Computed values

AlPtRuTi (space group F-43m) | GGA-PBEsol (remark: doubtful: the cell is unstable against strain in DFT) | elastic constant C11: 140.1 GPa | elastic constant C12: 259.1 GPa | elastic constant C44: 100.3 GPa
AlLa4Mg (space group P4/mmm) | GGA-PBEsol | elastic constant C11: 39.61 GPa | elastic constant C12: 45.17 GPa | elastic constant C13: 26.94 GPa | elastic constant C33: 35.95 GPa | elastic constant C44: 24.20 GPa | direction-averaged Drude plasma frequency: 3.684 eV
Ga2InSbN4 (space group R3m) | SevenNet-l3i5 (machine-learned potential) | elastic constant C11: 198.9 GPa | elastic constant C12: 116.2 GPa | elastic constant C13: 88.56 GPa | elastic constant C33: 263.6 GPa | elastic constant C44: -48.98 GPa
Fr3OBr (space group P63/mmc) | PET-MAD-S 1.6+D3(BJ) (machine-learned potential) | elastic constant C11: 19.98 GPa | elastic constant C12: 7.49 GPa | elastic constant C13: 0.44 GPa | elastic constant C33: 31.03 GPa | elastic constant C44: 0.02 GPa | frequency of the highest optical mode at Γ in the computed cell: 332.1 cm-1